Simulation summary

r²SCAN predicts that Ca2AgZn3As4 (P-3m1) has a theoretical density of 5.36 g cm⁻³, a ΔE vs. competing phases of 50 meV atom⁻¹, an energy of cohesion of 2.98 eV per atom and an electronic density of states at the Fermi level N(E$_{F}$) of 0.31 per eV per atom. PBEsol gives TiSiSe (P4/nmm, #129) a theoretical density of 5.45 g cm⁻³ and an electronic density of states at the Fermi level N(E$_{F}$) of 0.22 per eV per atom. HSE06 predicts that cadmium silicon phosphide chalcopyrite has an E$_{f}$ of -0.27 eV per atom. Experimentally, CdSiP2 (I-42d) has a formation enthalpy of -108.8 kJ/mol. r²SCAN gives ScZrTe$_{2}$ (P-3m1, #164) a volume per atom of 24.8 Å³ per atom. r²SCAN gives BaPbBiSbO$_{6}$ (Pmn2$_{1}$, #31) an E$_{f}$ of -1.79 eV per atom. r²SCAN predicts that hexagonal PtPb(10-10) (slab: large) has a ΔE_H* (r2SCAN) of -0.38 eV, a ΔE_S* (r2SCAN) of -0.47 eV and an E$_{ads}$(H) − E$_{ads}$(S) (r2SCAN) of 0.09 eV. r²SCAN+rVV10 gives CsBiTe$_{2}$ (R-3m, #166) an incompressibility of 29 GPa. rev-vdW-DF2 predicts that Sb3AsI12Br8Cl24 (P-1) has a net magnetic moment μ of 0.00 μ_B/atom.